Computed values

| formula | symmetry | system | functional | result |
|---|---|---|---|---|
| Zr$_{2}$InN | P6$_{3}$/mmc, #194 | Na$_{Zr}$, site fraction 1/16 | MS-PBEl | average DOS within approximately ±0.4 eV of the Fermi level 0.353 states/eV per atom |
| MgPtNiAl | F-43m | (110) surface, 12.8 Å film | r2SCAN+rVV10 | work function φ 4.51 eV |